DFT results

Task: estimate the DFT-HSE06 result for extra O atom at an interstitial site near the amorphous Al2O3/amorphous InGa3Zn2O8 interface (5.8 Å into amorphous InGa3Zn2O8 from interface 1, bonded to 1 O at charge +2 and to 1 Ga + 2 In + 1 Zn at charge -2) (remark: one site in one model; the defect moves or rebonds away from this site; this method missed its lab check; includes rebonding).
Answer: vertical defect level above the valence band edge of amorphous InGa3Zn2O8, charge state +1 to 0 3.63 eV, structural relaxation energy after vertical charging, q = +1 to q = 0 2.49 eV and offset ΔQ of the potential energy minima in the configuration coordinate diagram, +1/0 17.4 amu^½ Å

Q: What does DFT-HSE06 give for near-interface N_O in an a-HfO2/a-InGa3Zn2O8 stack (a-HfO2 side, 1.1 Å from interface 1, site with 3 Hf nearest neighbors) (remark: one site in one model; a metastable level; this method missed its lab check)?
A: The vertical defect level above the valence band edge of amorphous InGa3Zn2O8, charge state 0 to -1 is 3.35 eV, the structural relaxation energy after vertical charging, q = 0 to q = -1 is 1.23 eV, the vertical defect level above the valence band edge of amorphous InGa3Zn2O8, charge state -1 to 0 is 0.94 eV, the structural relaxation energy after vertical charging, q = -1 to q = 0 is 1.17 eV and the offset ΔQ of the potential energy minima in the configuration coordinate diagram, 0/-1 is 4.2 amu^½ Å.